{"compound": "Al5YN6", "space_group": "C2/m, No. 12", "method": "MACE-MPA-0 (machine-learned potential)", "E_f [eV atom⁻¹]": -1.2}
{"compound": "ordered Ge0.25Sn0.5Si0.25O2", "space_group": "P3, No. 143", "method": "MACE-MPA-0+D3(BJ) (machine-learned potential)", "E_f [eV atom⁻¹]": -1.9}
{"compound": "cadmium hafnate", "space_group": "Cm, No. 8", "method": "revPBE", "E_f [eV atom⁻¹]": -2.2}
{"compound": "Ba2SrCdGe4Si", "space_group": "Cm", "method": "PBEsol", "E_f [eV atom⁻¹]": -0.4}
{"compound": "WMoTe4", "space_group": "Pmn21", "method": "rev-vdW-DF2", "E_f [eV atom⁻¹]": -0.2}
{"compound": "iron monosilicide", "space_group": "P6_3/mmc, No. 194", "method": "PBE", "E_f [eV atom⁻¹]": -0.3, "experiment": "FeSi (P213): formation enthalpy = -76.9 kJ/mol (298 K)"}
{"compound": "Sc3GaO6", "space_group": "R3", "method": "LDA", "remark": "doubtful: it includes the strain energy of another functional's geometry", "E_f [eV atom⁻¹]": -3.4}
{"compound": "TiHfPbSrO6", "space_group": "Pmmm, No. 47", "method": "SevenNet-0+D3(BJ) (machine-learned potential)", "E_f [eV atom⁻¹]": -2.9}
{"compound": "ordered PtSi0.25Ge0.75", "space_group": "Pm, No. 6", "method": "PET-OMat-S (machine-learned potential)", "E_f [eV atom⁻¹]": -0.5}
{"compound": "AgCaAs", "space_group": "P6_3/mmc, No. 194", "method": "PBE+D3(BJ)", "remark": "doubtful: it includes the strain energy of another functional's geometry", "E_f [eV atom⁻¹]": -0.8}
{"compound": "AgSrSeF", "space_group": "P4/nmm, No. 129", "method": "PBE", "E_f [eV atom⁻¹]": -2.0}
{"compound": "blue gold (In2Au)", "method": "PBEsol", "E_f [eV atom⁻¹]": -0.3, "experiment": "formation enthalpy = -18 kcal/mol (298.15 K)"}
{"compound": "Cu5CoS8", "space_group": "R-3m, No. 166", "method": "LDA", "remark": "doubtful: it includes the strain energy of another functional's geometry", "E_f [eV atom⁻¹]": -0.3}
{"compound": "SnSi5C6", "space_group": "Pm", "method": "LAK", "remark": "doubtful: it includes the strain energy of another functional's geometry", "E_f [eV atom⁻¹]": 0.0}
{"compound": "CdAu", "space_group": "R-3m, No. 166", "method": "PET-OMat-S (machine-learned potential)", "E_f [eV atom⁻¹]": -0.1, "experiment": "CdAu (phase not stated): formation enthalpy = -9.28 kcal/mol (298.15 K)"}
{"compound": "CdZn3Mg2SSe5", "space_group": "P3m1, No. 156", "method": "PBE+D3(BJ)", "remark": "doubtful: it includes the strain energy of another functional's geometry", "E_f [eV atom⁻¹]": -0.8}
{"compound": "γ-InSe", "space_group": "R3m", "method": "PBE+D3(BJ)", "E_f [eV atom⁻¹]": -0.5, "experiment": "formation enthalpy = -118 kJ/mol, or -0.6115 eV/atom (rhombohedral, 298 K)"}
{"compound": "ordered Cd0.5Zn0.5S0.5Se0.5", "space_group": "Pmc2_1, No. 26", "method": "r2SCAN", "E_f [eV atom⁻¹]": -0.8}
{"compound": "NiPd2PtSi4", "space_group": "Pm, No. 6", "method": "PET-OMat-S (machine-learned potential)", "E_f [eV atom⁻¹]": -0.5}
{"compound": "B2 FeCo", "space_group": "Pm-3m, No. 221", "method": "WC", "remark": "doubtful: it includes the strain energy of another functional's geometry", "E_f [eV atom⁻¹]": 0.0}
{"compound": "Cd3Mg3Te5Se", "space_group": "Cm, No. 8", "method": "PBE", "E_f [eV atom⁻¹]": -0.7}
{"compound": "NiTiGe", "space_group": "Pnma, No. 62", "method": "PBEsol", "remark": "doubtful: it includes the strain energy of another functional's geometry", "E_f [eV atom⁻¹]": -0.7}
{"compound": "CoMoTa2", "space_group": "Fm-3m, No. 225", "method": "PBE", "E_f [eV atom⁻¹]": -0.1}
{"compound": "SnCu2Ag", "space_group": "Cmcm, No. 63", "method": "r2SCAN", "E_f [eV atom⁻¹]": 0.1}
{"compound": "YScAlN3", "space_group": "P2/m", "method": "MACE-MPA-0 (machine-learned potential)", "E_f [eV atom⁻¹]": -1.5}
{"compound": "NbTaPdS6", "space_group": "Cm, No. 8", "method": "rev-vdW-DF2", "remark": "doubtful: it includes the strain energy of another functional's geometry", "E_f [eV atom⁻¹]": -1.0}
{"compound": "ordered Al0.25Ga0.75As0.75Sb0.25", "space_group": "Pmm2, No. 25", "method": "rSCAN", "remark": "doubtful: it includes the strain energy of another functional's geometry", "E_f [eV atom⁻¹]": -0.4}
{"compound": "RhTaTe4", "space_group": "Pmn2_1, No. 31", "method": "MACE-MPA-0 (machine-learned potential)", "remark": "doubtful: it includes the strain energy of another functional's geometry", "E_f [eV atom⁻¹]": -0.4}
{"compound": "In2Sc3YP3N3", "space_group": "C2/m, No. 12", "method": "PBEsol", "E_f [eV atom⁻¹]": -0.9}
{"compound": "C54 titanium digermanide", "method": "SCAN", "remark": "doubtful: it includes the strain energy of another functional's geometry", "E_f [eV atom⁻¹]": -0.5}
{"compound": "GaAlAsSb", "space_group": "P3m1", "method": "PBEsol", "E_f [eV atom⁻¹]": -0.2}
{"compound": "Sn2CuAg3", "space_group": "Immm, No. 71", "method": "PET-OMat-S (machine-learned potential)", "E_f [eV atom⁻¹]": 0.0}